Calculated properties

amorphous InGaZnO₄, O atom (neighbours Ga at 2.04 Å (which has 5 O), In at 2.08 Å (5 O), In at 2.09 Å (5 O), Zn at 2.26 Å (5 O); 2.48 Å from the defect) at interstitial H (charge -1; as H on metal; nearest metals Zn at 1.6 Å, Ga at 1.8 Å, Ga at 2.7 Å, In at 3.1 Å and Ga at 3.3 Å); r²SCAN (remark: such values missed their lab check; a learned potential made the glass; usually not the lowest form at this charge); nuclear quadrupole coupling constant C_Q of ¹⁷O 3.79 MHz; asymmetry parameter of the nuclear quadrupole interaction 0.08
amorphous Ga₂O₃, O atom (bonded to 3 Ga; 3.35 Å from the defect) at interstitial H (charge -1; as a hydroxyl; nearest metals Ga at 2.4 Å, Ga at 2.7 Å, Ga at 2.8 Å, Ga at 2.9 Å and Ga at 3.1 Å); r²SCAN (remark: such values missed their lab check; a learned potential made the glass; metals trap two of the electrons, and in HSE06 such forms are almost never as stable as charge +1); nuclear quadrupole coupling constant C_Q of ¹⁷O 6.02 MHz; asymmetry parameter of the nuclear quadrupole interaction 0.18
indium zinc oxide (amorphous, 1 In per 3 Zn), O atom (bonded to 2 In and 1 Zn at 1.94 to 2.14 Å), pristine structure from quench run 4; HSE06 on r2SCAN geometries (remark: such values missed their lab check; a learned potential made the glass); nuclear quadrupole coupling constant C_Q of ¹⁷O 3.85 MHz
gallium zinc oxide (amorphous, 1 Ga per 5 Zn), O atom (bonded to 1 Ga and 2 Zn at 1.79 to 1.98 Å), pristine structure from quench run 2; r2SCAN with semicore states (remark: such values missed their lab check; a learned potential made the glass); nuclear quadrupole coupling constant C_Q of ¹⁷O 4.15 MHz